Simulation summary

formula, space group, case, method, remark, result
CuAg7, Fmmm, -, TM, -, theoretical electronic band gap 0.00 eV
Al3AgAu2Ca3, P-62m, -, r2SCAN meta-GGA, -, atomic volume 21.5 Å³/atom
Ge3SnSeTe3, R3m, -, r2SCAN meta-GGA, -, theoretical lowest direct bandgap 0.765 eV
PbNiLuLi, F-43m, (001)-plane biaxial strain: +1%, GGA-PBEsol, -, "hole effective mass m_h* harmonically averaged over directions 0.235 m_e; energy difference ΔE with respect to the unstrained lattice 1.610 meV atom⁻¹; average in-plane normal stress (+ tensile, − compressive) 1.504 GPa"
C26H26Br2N2S3, P-1, -, HISS+SOC, doubtful, hole effective mass m_h* harmonically averaged over directions 7.294 m_e
PbZn3S2Se2, Pmm2, -, DFT-LDA, -, theoretical lowest direct bandgap 1.223 eV
VHfS3Te, P3m1, -, GGA-PBEsol, -, density of states within about 0.2 eV of the Fermi energy 0.441 states/eV per atom; spin polarization near the Fermi level 69.76 %; largest local spin magnetic moment μ_spin 1.167 Bohr magnetons
Mo3NbSSe7, P3m1, -, rVV10, -, ρ_calc 6.262 g cm⁻³; mean distance to the closest neighbouring atom 2.565 Å; lattice parameter a 3.375 Å; length of lattice vector c 25.96 Å; mean bond length between the Nb site and its 6 nearest neighbours 2.613 Å